DFT results

compound	space group	functional	result
LiClO4	Pnma	r2SCAN	bulk modulus B 30 GPa
La4SbP2O	#63	r2SCAN+rVV10	450 nm reflectance 33 %; 550 nm reflectance 33 %; 633 nm reflectance 32 %; 650 nm reflectance 31 %
K3CuF6 (potassium hexafluorocuprate(III))	#14	r2SCAN	E_form -2.57 eV per atom
BaCeP2	R-3m	r2SCAN+rVV10	m_e* (∥ ab) 14 m0; electron effective mass m_e* along the c direction 11 m0
Sr3Cu2O4F2	#139	r2SCAN	m_e* (∥ ab) 0.63 m0
TiNi6Cu	#123	r2SCAN	density of states at the Fermi energy 0.79 per eV per atom
Bi3Te2Se2	C2/m	r2SCAN+rVV10	bulk modulus B 34 GPa
CsCeTeCl2	#63	r2SCAN+rVV10	magnetization M 0.00 Bohr magnetons per atom
La2MoO4(SeO3)2	P-1	r2SCAN	occupation n_5d per La atom 1.1; centroid of the occupied La 5d PDOS (E_VBM = 0) -3.33 eV; occupation n_4f per La atom 0.2; centroid of the occupied La 4f PDOS (E_VBM = 0) -2.25 eV; occupation n_4d per Mo atom 3.4; centroid of the occupied Mo 4d PDOS (E_VBM = 0) -4.20 eV
Fr2ZnS2	#72	r2SCAN+rVV10	CBM effective mass 0.24 m0
Ba2GeTe5	Pnma	HSE06	calculated energy band gap 0.22 eV
KMgPdCl6	C2	HSE06	maximum absolute site-projected moment within Pd spheres 0.55 Bohr magnetons; maximum absolute site-projected moment within Cl spheres 0.14 Bohr magnetons